Experiment gives MgSe (F-43m) a band gap of 4.0 eV (zincblende). We ran DFT-PBEsol on zinc-blende MgSe in F-43m and found that its calculated band gap Eg is 2.52 eV.
When tetragonal intermetallic Fe2CoNi in I4/mmm, #139 is calculated with SevenNet-l3i5 (machine-learned potential) (remark: without LO-TO splitting), the highest optical phonon frequency at Γ is 270 cm⁻¹.
Experimentally, unstrained GaP (zincblende, F-43m) has a band gap of 2.25 eV (300 K). When rhombohedral GaP (gallium phosphide) in R-3m, #166 (under +0.75% of biaxial strain in the (0001) plane) is calculated with DFT-PBEsol, the calculated largest Eg near the Fermi energy is 0.746 eV and the calculated energy gap between occupied and unoccupied states is 0.746 eV.
When trigonal TaWMo2Se8 (tantalum tungsten molybdenum selenide) in P3m1, #156 is calculated with DFT (LDA), the density of states within about 0.4 eV of the Fermi energy is 0.205 states/eV per atom.
When a sheet of monoclinic Bi3SbTe6 in Cm, #8 (1 layer) is calculated with PBE+D3(BJ), the mean nearest-neighbour distance is 3.055 angstrom, the thickness between the outermost atoms is 7.557 angstrom, the a is 4.321 angstrom and the b lattice parameter is 7.494 angstrom.
When the (11-20) face of trigonal HgCd2ZnO4 (mercury cadmium zinc oxide) in P3m1, #156 (5.2 Å film) is calculated with vdW-DF2, the valence band maximum below the vacuum level is 5.75 eV.
We ran MACE-MPA-0+D3(BJ) (machine-learned potential) on the (10-10) face of wurtzite CuCl (13.2 Å film) and found that its surface energy per unit area is 0.10 J m⁻².
Experiment gives TiO2 (phase not stated) an electron affinity of 4.1 eV (from conduction band minimum versus vacuum). When the (100) face of bronze-phase TiO2 (5.9 Å film) is calculated with vdW-DF-cx, the electron affinity χ is 4.70 eV.